DFT results

formula, space group, case, method, remark, result
PbSbO2I, Cmcm, -, PBEsol, doubtful: two programs disagree under PBEsol, electron effective mass 0.41 electron masses
orthorhombic Ag1 F8 Ga1 Ni2, Cmmm, "neutral vacancy on the fluorine sublattice (V_F) (2-fold site), 24-atom supercell, referenced to the pure elements", r²SCAN+rVV10, doubtful: it includes the strain energy of another functional's geometry, formation energy 4.48 eV
(11-20)-oriented rhombohedral As2 Ba1 Na4 surface, R-3m, 12.5 Å thick film, HSEsol, -, calculated smallest direct gap 0.894 eV
In3AlAs3Sb, Pm, "neutral In-on-Sb antisite, 32-atom cell, from the pure elements", r²SCAN+SOC, doubtful: it includes the strain energy of another functional's geometry, formation energy 1.58 eV
orthorhombic Li2 Nb1 O6 Ta1, Pmm2, "fluorine atom occupying an oxygen lattice site (F_O) (next to 1 Nb), sublattice concentration 1/18", r2SCAN, -, substitution energy -0.42 eV
B2 IrAl, Pm-3m, "titanium atom occupying an aluminum lattice site (Ti_Al), sublattice concentration 1/16", r²SCAN+rVV10, "doubtful: the average over energy may be far from the value at the Fermi level itself, and can even change the other way", density of states within about 0.4 eV of the Fermi level 0.421 states/eV per atom
cubic Al1 Pd1, P213, "vanadium atom occupying a palladium lattice site, 12.5% V-doped", PBEsol, -, density of states within about 0.4 eV of the Fermi level 0.380 states/eV per atom; spin polarisation near the Fermi level 14.85 %; net spin moment of the cell 2.98 μB; largest spin moment on one atom 2.155 μB
trigonal C3 Ge2 N3 Zr8, P-3m1, "neutral vacancy on the germanium sublattice (V_Ge), 48-atom supercell", r²SCAN+SOC, -, density of states within about 0.4 eV of the Fermi level 0.313 states/eV per atom